Calculated properties

According to PET-OMat-S (machine-learned potential), SrMg4O5 (C2/m) (+4.5% (001) biaxial strain) has a cell volume per atom of 11.9 Å^3/atom.
At the WC level, Fe6AlSn (P4/mmm) shows a cell volume per atom of 12.3 Å^3/atom.